[r2SCAN+rVV10] triclinic Br48Er7LuNa24 (P-1): volumetric mass density = 4.21 g/cm3, decomposition energy (negative if stable) = 7 meV per atom
[r2SCAN+rVV10] monoclinic Bi8Ga15P8Ti (C2): volumetric mass density = 6.22 g/cm3, decomposition energy (negative if stable) = 126 meV per atom, cohesive energy of the solid = 3.28 eV/atom
[r2SCAN] Ba2SrTeO6 (R-3): volumetric mass density = 6.13 g/cm3, decomposition energy (negative if stable) = -45 meV per atom, cohesive energy of the solid = 5.08 eV/atom
[r2SCAN] columbite CdNb2O6: volumetric mass density = 5.84 g/cm3, decomposition energy (negative if stable) = -46 meV per atom, cohesive energy of the solid = 6.05 eV/atom [expt.: density 5.93 g/cm³ (single crystal, 290 K)]